DFT results

crystal; case; method; avg. Pd-N bond length, deposit–substrate [Å]; avg. Si-N bond length, deposit–substrate [Å]
Pd/Si-terminated Fe2P-type Pd2Si(0001) with one adsorbed N atom per cell; cut with its top layer 1.75 Å above the next (Pd/Si) layer, termination variant 1, 145 Å² surface cell; r2SCAN meta-GGA; 2.32; 1.75